First-principles data

PBEsol+SOC + Landauer transport predicts that the fcc Ir(111) / 11 atomic planes of Ta-terminated rock-salt TaN(111) / fcc Ir(111) junction (listed from the bottom up, matched at 4:3:4 surface cells, strained by up to 0.7%, each crystal's close-packed rows turned from the last one's by 30° then 30°, the two leads twinned) (remark: the same calculation in r2SCAN missed its lab check on sharp joins of pure metals; an idealized interface) has a RA product of 1.75 fΩ m², a 1 − T̄ (T̄ = mean electron transmission probability) of 76.2 % and a G/A (Landauer) of 0.4356 ×10¹⁵ S/m².

PBEsol + Landauer transport predicts that the Al-terminated θ-CuAl2(110) / about 5 Å of melt-quenched TaN / Al-terminated θ-CuAl2(110) junction (the lowest in energy of 3 small samples, listed from the bottom up, close-packed rows parallel) (remark: the same calculation in r2SCAN missed its lab check on sharp joins of pure metals; a learned potential made the glass; the film has reacted with the leads) has a RA product of 2.89 fΩ m², a 1 − T̄ (T̄ = mean electron transmission probability) of 72.5 % and a G/A (Landauer) of 0.2511 ×10¹⁵ S/m².

r²SCAN + Landauer transport gives the asymmetric 52.2° grain boundary (3 -4 0)/(2 -11 10) (Σ75) in bcc W (remark: this method missed its lab check) a RA product of 1.63 fΩ m², a mean reflection coefficient for electrons arriving from the (3 -4 0) grain of 56.8 %, a mean reflection coefficient for electrons arriving from the (2 -11 10) grain of 57.2 % and a G/A (Landauer) of 0.3506 ×10¹⁵ S/m².

PBEsol + Landauer transport gives the Σ11 (7 7 10)/(1 1 14)[1-10] asymmetric tilt grain boundary in bcc Mo (remark: the same calculation in r2SCAN missed its lab check) a RA product of 0.959 fΩ m², a mean reflection coefficient for electrons arriving from the (7 7 10) grain of 54.2 %, a mean reflection coefficient for electrons arriving from the (1 1 14) grain of 55.2 % and a G/A (Landauer) of 0.5704 ×10¹⁵ S/m².

r²SCAN + Landauer transport predicts that the C40 NbSi2(0001) / 4 atomic planes of hcp Ru(0001) / C40 NbSi2(0001) junction (ordered bottom → top, 1:3:1 lateral supercell, strained ≤1.6%, close-packed directions in parallel) (remark: this method missed its lab check on sharp joins of pure metals; an idealized interface) has a RA product of 5.75 fΩ m², a 1 − T̄ (T̄ = mean electron transmission probability) of 66.5 % and a G/A (Landauer) of 0.1156 ×10¹⁵ S/m².

r²SCAN + Landauer transport gives the fcc Cu(111) / fluorite PtAl2(110) junction (layers listed bottom to top, 14:3 commensurate supercell, up to 2.4% strain, close-packed directions misaligned by 4° between successive crystals) (remark: this method missed its lab check on sharp joins of pure metals; an idealized interface) a RA product of 0.442 fΩ m², a mean electron reflectivity seen from the lower Cu of 39.0 %, a mean backscattering probability for electrons from the upper PtAl2 of 21.4 % and a G/A (Landauer) of 0.6826 ×10¹⁵ S/m².

r²SCAN + Landauer transport predicts that the Al-rich antiphase boundary on (1 0 0) with displacement vector 1/2[1 -1 1] in CsCl-type OsAl (remark: this method missed its lab check on pure metals' clean boundaries) has a RA product of 2.86 fΩ m², a 1 − T̄ (T̄ = mean electron transmission probability) of 78.3 % and a G/A (Landauer) of 0.2738 ×10¹⁵ S/m².

PBEsol + Landauer transport predicts that the fcc Rh(111) / 7.1 H atoms per nm² / fcc Rh(111) junction (listed from the bottom up, close-packed rows parallel, the two leads aligned) (remark: the same calculation in r2SCAN missed its lab check on sharp joins of pure metals; an idealized interface) has a RA product of 0.0502 fΩ m², a 1 − T̄ (T̄ = mean electron transmission probability) of 9.96 % and a G/A (Landauer) of 1.982 ×10¹⁵ S/m².